Computed values

A Cr-on-Zr substitution (Cr_Zr) (8-fold site) in D88 Zr5Si3 (doped with 10% chromium) was studied in OFR2, where its electronic DOS in a window of about ±0.4 eV centered on the Fermi energy equals 0.539 states/eV per atom. Ir substituting for Pt in L12 MnPt3 in Pm-3m (1 in 24) was studied in DFT (r2SCAN), where its electronic DOS in a window of about ±0.4 eV centered on the Fermi energy equals 0.695 states/eV per atom, its spin polarisation of the electronic states near the Fermi level equals 14.13 % and its maximum local spin moment equals 4.127 μB. Within MACE-MPA-0 (machine-learned potential), a neutral Cd self-interstitial (Cd_i) in BaCaCdSb2 in #36 (30-atom supercell, referenced to the pure elements) is found to have a ΔEf of 0.71 eV. Fe3CoPtNi5 in Pm was studied in TASK, where its electronic DOS in a window of about ±0.4 eV centered on the Fermi energy equals 0.682 states/eV per atom, its spin polarisation of the electronic states near the Fermi level equals -60.55 % and its maximum local spin moment equals 3.142 μB. Within r2SCAN+D3(BJ), the neutral Cu vacancy (V_Cu) (next to 2 Au and 10 Cu) in AuCu5 in #189 (36-atom cell, Cu-rich growth conditions) (remark: doubtful) is found to have a ΔEf of 1.03 eV. a (111)-oriented NbRh3 surface in #221 (thickness t = 8.9 Å) was studied in HSE12+SOC, where its calculated electronic band gap equals 0.00 eV. A Se-on-As substitution (Se_As) (site 3 of 3) in Al5BN3As3 in #156 (sublattice concentration 1/12) was studied in r2SCAN+SOC, where its electronic DOS in a window of about ±0.4 eV centered on the Fermi energy equals 0.100 states/eV per atom. Within DFT (r2SCAN), the (101) surface of W2Cr in I4/mmm (11.6 Å film) is found to have an electronic DOS in a window of about ±0.2 eV centered on the Fermi energy of 0.659 states/eV per atom. Within DFT (r2SCAN), a Ti-on-Sc substitution (Ti_Sc) in Sc3Ir2CoSn3 in #189 (sublattice concentration 1/9) is found to have a unit-cell parameter a of 7.548 Å, a cell parameter along the c axis of 3.257 Å, a ⟨dNN⟩ (dopant site, 13-fold coordination) of 2.986 Å and a per-atom volume change ΔV/V0 of -1.067 %. ordered Mg0.25Cd0.75Se0.25Te0.75 in #156 was studied in SevenNet-0 (machine-learned potential), where its Hill shear modulus equals 10.21 GPa, its VRH-averaged elastic modulus E equals 28.01 GPa, its C11 equals 49.82 GPa, its C12 equals 30.84 GPa, its C13 equals 27.91 GPa and its C33 equals 56.05 GPa. As substituting for S (site 2 of 3) in Hf3Ta2S3Se7 in P3m1 (1 in 9) was studied in HSE06+D3(BJ), where its electronic DOS in a window of about ±0.4 eV centered on the Fermi energy equals 0.267 states/eV per atom. a (010)-oriented ordered Mg0.2Cd0.8Se0.4Te0.6 surface in #8 (thickness t = 8.9 Å) was studied in hybrid DFT (HSE06), where its average nearest-neighbor distance ⟨dNN⟩ equals 2.652 Å, its slab thickness d between the centres of the outermost atoms equals 7.419 Å and its shortest nearest-neighbor distance equals 2.511 Å. Within DFT (PBEsol), Zr6RhSn in #200 is found to have an electronic DOS in a window of about ±0.4 eV centered on the Fermi energy of 1.104 states/eV per atom. Within DFT (PBEsol), a (11-20)-oriented Sc2SbS surface in #166 (thickness t = 9.5 Å) is found to have a work function Φ of 3.82 eV. Within HSE12s, ScHfZrZn3 in #139 is found to have an electronic DOS in a window of about ±0.4 eV centered on the Fermi energy of 0.523 states/eV per atom and an energy relative to the composition-weighted average of ScZr2Zn3 and ScHf2Zn3 in their P4/mmm forms of -0.506 meV atom⁻¹. ordered SnSi2.5Ge0.5C in #8 was studied in DFT (r2SCAN), where its cell volume per atom equals 17.9 A^3/atom. A Ti-on-Mn substitution (Ti_Mn) in MnCoNi2 in #123 (sublattice concentration 1/8) was studied in DFT (PBEsol), where its electronic DOS in a window of about ±0.4 eV centered on the Fermi energy equals 1.307 states/eV per atom, its spin polarisation of the electronic states near the Fermi level equals 14.89 %, its total spin moment ms of the cell equals 32.47 μB and its maximum local spin moment equals 2.672 μB. a (100)-oriented BeZn2Te3 surface in #44 (thickness t = 10.4 Å) was studied in SevenNet-0 (machine-learned potential), where its surface energy σ equals 0.25 J/m^2. ordered YSc2.5Al0.5N4 in #12 was studied in hybrid DFT (HSE06), where its calculated largest spacing between adjacent energy levels near the Fermi level equals 1.181 eV and its calculated ε(lowest unoccupied) − ε(highest occupied) equals 1.181 eV. Within hybrid DFT (HSE06), ordered Sc0.5Ga0.25Al0.25N in #12 is found to have a calculated largest spacing between adjacent energy levels near the Fermi level of 2.296 eV and a calculated ε(lowest unoccupied) − ε(highest occupied) of 2.296 eV. A Ta-on-Sc substitution (Ta_Sc) in YScCu2Ga2 in #164 (sublattice concentration 1/6) was studied in HISS, where its electronic DOS in a window of about ±0.4 eV centered on the Fermi energy equals 0.383 states/eV per atom. Within PBEsol+DMFT, a W-on-Ti substitution (W_Ti) in TiMnCu4Ga2 in #123 (sublattice concentration 1/4) is found to have a largest local d moment surviving at long times in the paramagnet of 3.448 μB and a largest unscreened (instantaneous) d-shell local moment of 3.594 μB. Within HSE12s, a Pt-on-Mn substitution (Pt_Mn) in CuMn2Se4 in #141 (sublattice concentration 1/8) is found to have a total spin moment ms of the cell of 25 μB and a maximum local spin moment of 4.336 μB. Within HISS, the (001) surface of ScAsSe in Pnma (4.5 Å film) (remark: doubtful: it includes the strain energy of another functional's geometry) is found to have a surface energy σ of 0.33 J/m^2.